DFT results

Calculations on Si (Fd-3m) with Ga on 1.56% of the Si sites (7.7×10²⁰ cm⁻³) (periodic array of neutral dopants, at the undoped r2SCAN lattice, no spin-orbit coupling) with LAK on r2SCAN geometries (remark: the same calculation in HSE06 missed its lab check) yield a theoretical change in the band gap (undoped host with as many holes in jellium) of 0.016 eV, an optical effective mass (undoped host with as many holes in jellium) of 0.382 m_e and a unscreened plasma energy (undoped host with as many holes in jellium) of 1.67 eV.

With TASK on r2SCAN geometries, we obtain for SiGe (F-43m) with Ga on 0.926% of the Si sites (2.2×10²⁰ cm⁻³) (ordered alloy, periodic array of neutral dopants, at the undoped r2SCAN lattice, no spin-orbit coupling) (remark: the same calculation in HSE06 missed its lab check) a theoretical change in the band gap (undoped host with as many holes in jellium) of 0.005 eV, an optical effective mass (undoped host with as many holes in jellium) of 0.264 m_e and a unscreened plasma energy (undoped host with as many holes in jellium) of 1.06 eV.

With r²SCAN, we obtain for 3C-SiC (F-43m) with As on 3.7% of the Si sites (1.8×10²¹ cm⁻³) (periodic array of neutral dopants, at the undoped r2SCAN lattice, no spin-orbit coupling) (remark: the same calculation in HSE06 missed its lab check) a theoretical change in the band gap (undoped host with as many electrons in jellium) of -0.016 eV, an optical effective mass (undoped host with as many electrons in jellium) of 0.380 m_e and a unscreened plasma energy (undoped host with as many electrons in jellium) of 2.55 eV.

Calculations on zinc-blende SiC (3C, F-43m) containing 4.5×10²⁰ P atoms/cm³ in place of 0.926% of the C atoms (periodic array of neutral dopants, at the undoped r2SCAN lattice, no spin-orbit coupling) with TASK on r2SCAN geometries (remark: the same calculation in HSE06 missed its lab check) yield a theoretical change in the band gap (undoped host with as many electrons in jellium) of -0.014 eV, an optical effective mass (undoped host with as many electrons in jellium) of 0.308 m_e and a unscreened plasma energy (undoped host with as many electrons in jellium) of 1.42 eV.

Calculations on silicon-doped InAs (F-43m) with a dopant concentration of 6.6×10²⁰ atoms/cm³ (3.7% of the arsenic replaced) (periodic array of neutral dopants, at the undoped r2SCAN+rVV10 lattice, no spin-orbit coupling) with HSE06 on r2SCAN geometries (remark: this method missed its lab check) yield a theoretical change in the band gap (undoped host with as many holes in jellium) of -0.012 eV, a rise of the absorption edge (undoped host with as many holes in jellium) of 0.408 eV, an optical effective mass (undoped host with as many holes in jellium) of 0.455 m_e and a unscreened plasma energy (undoped host with as many holes in jellium) of 1.41 eV.

With r²SCAN, we obtain for 4H-SiC (P63mc) with a substitutional B concentration of 1.0×10²¹/cm³ (2.08% of Si lattice sites) (periodic array of neutral dopants, site beside 4 C (hexagonal), at the undoped r2SCAN lattice, site symmetry 3m, no spin-orbit coupling) (remark: the same calculation in HSE06 missed its lab check; another form is close in energy, and other methods may prefer it) a theoretical change in the band gap (undoped host with as many holes in jellium) of 0.025 eV, an optical effective mass (undoped host with as many holes in jellium) of 1.08 m_e and a unscreened plasma energy (undoped host with as many holes in jellium) of 1.13 eV.

Calculations on ZnO (P63mc) with I on 6.25% of the O sites (2.6×10²¹ cm⁻³) (periodic array of neutral dopants, at the undoped r2SCAN lattice, no spin-orbit coupling) with TASK on r2SCAN geometries (remark: the same calculation in HSE06 missed its lab check) yield a theoretical change in the band gap (undoped host with as many electrons in jellium) of -0.145 eV, a rise of the absorption edge (undoped host with as many electrons in jellium) of 1.833 eV, an optical effective mass (undoped host with as many electrons in jellium) of 0.556 m_e and a unscreened plasma energy (undoped host with as many electrons in jellium) of 2.56 eV.

With LAK on r2SCAN geometries, we obtain for SnO2 (P42/mnm) with a substitutional hydrogen concentration of 1.7×10²¹ cm⁻³ (3.12% of the oxygen positions) (periodic array of neutral dopants, at the undoped r2SCAN lattice, no spin-orbit coupling) (remark: the same calculation in HSE06 missed its lab check) a theoretical change in the band gap (undoped host with as many electrons in jellium) of -0.004 eV, a rise of the absorption edge (undoped host with as many electrons in jellium) of 1.777 eV, an optical effective mass (undoped host with as many electrons in jellium) of 0.453 m_e and a unscreened plasma energy (undoped host with as many electrons in jellium) of 2.29 eV.

With r²SCAN, we obtain for selenium-doped InAs (F-43m) with a dopant concentration of 5.6×10²⁰ atoms/cm³ (3.12% of the arsenic replaced) (periodic array of neutral dopants, at the undoped r2SCAN+rVV10 lattice, no spin-orbit coupling) (remark: the same calculation in HSE06 missed its lab check) a theoretical change in the band gap (undoped host with as many electrons in jellium) of -0.008 eV.

With TASK on r2SCAN geometries, we obtain for Ge (Fd-3m) with Bi on 0.781% of the Ge sites (3.4×10²⁰ cm⁻³) (periodic array of neutral dopants, at the undoped r2SCAN lattice, no spin-orbit coupling, conduction band edge taken at L) (remark: the same calculation in HSE06 missed its lab check; the band edge that is followed isn't the host's outermost in this method) a theoretical change in the band gap (undoped host with as many electrons in jellium) of -0.006 eV.

With HSE06 on r2SCAN geometries, we obtain for SnO2 (P42/mnm) with a substitutional fluorine concentration of 1.1×10²¹ cm⁻³ (2.08% of the oxygen positions) (periodic array of neutral dopants, at the undoped r2SCAN lattice, no spin-orbit coupling) (remark: this method missed its lab check) a theoretical change in the band gap (undoped host with as many electrons in jellium) of -0.113 eV, a rise of the absorption edge (undoped host with as many electrons in jellium) of 1.437 eV, an optical effective mass (undoped host with as many electrons in jellium) of 0.377 m_e and a unscreened plasma energy (undoped host with as many electrons in jellium) of 2.05 eV.

With r2SCAN on r2SCAN+rVV10 geometries, we obtain for 2H-WSe2 (P63/mmc) with a substitutional Nb_W density of 5.0×10²⁰ cm⁻³ (3.12% of the W sublattice) (bulk layered crystal, periodic array of neutral dopants, at the undoped r2SCAN+rVV10 lattice, no spin-orbit coupling) (remark: the same calculation in HSE06 missed its lab check) a theoretical change in the band gap (undoped host with as many holes in jellium) of 0.007 eV.

Calculations on 4H-SiC (P63mc) with P on 0.781% of the Si sites (3.8×10²⁰ cm⁻³) (periodic array of neutral dopants, site beside 4 C (quasi-cubic), at the undoped r2SCAN lattice, site symmetry 3m, no spin-orbit coupling) with LAK on r2SCAN geometries (remark: the same calculation in HSE06 missed its lab check; another form is close in energy, and other methods may prefer it) yield a theoretical change in the band gap (undoped host with as many electrons in jellium) of -0.009 eV, an optical effective mass (undoped host with as many electrons in jellium) of 0.421 m_e and a unscreened plasma energy (undoped host with as many electrons in jellium) of 1.11 eV.

Calculations on cadmium-doped InAs (F-43m) with a dopant concentration of 6.6×10²⁰ atoms/cm³ (3.7% of the indium replaced) (periodic array of neutral dopants, at the undoped r2SCAN+rVV10 lattice, no spin-orbit coupling) with r²SCAN (remark: the same calculation in HSE06 missed its lab check) yield a theoretical change in the band gap (undoped host with as many holes in jellium) of 0.012 eV, a rise of the absorption edge (undoped host with as many holes in jellium) of 0.442 eV, an optical effective mass (undoped host with as many holes in jellium) of 0.482 m_e and a unscreened plasma energy (undoped host with as many holes in jellium) of 1.37 eV.

Calculations on 4H-SiC (P63mc) with a substitutional As concentration of 1.0×10²¹/cm³ (2.08% of C lattice sites) (periodic array of neutral dopants, site beside 4 Si (hexagonal), at the undoped r2SCAN lattice, site symmetry 3m, no spin-orbit coupling) with LAK on r2SCAN geometries (remark: the same calculation in HSE06 missed its lab check; another form is close in energy, and other methods may prefer it) yield a theoretical change in the band gap (undoped host with as many electrons in jellium) of -0.025 eV, an optical effective mass (undoped host with as many electrons in jellium) of 0.441 m_e and a unscreened plasma energy (undoped host with as many electrons in jellium) of 1.77 eV.

Calculations on boron-doped SiGe (F-43m) with a dopant concentration of 2.2×10²⁰ atoms/cm³ (0.926% of the germanium replaced) (ordered alloy, periodic array of neutral dopants, at the undoped r2SCAN lattice, no spin-orbit coupling) with LAK on r2SCAN geometries (remark: the same calculation in HSE06 missed its lab check) yield a theoretical change in the band gap (undoped host with as many holes in jellium) of 0.004 eV, an optical effective mass (undoped host with as many holes in jellium) of 0.305 m_e and a unscreened plasma energy (undoped host with as many holes in jellium) of 0.991 eV.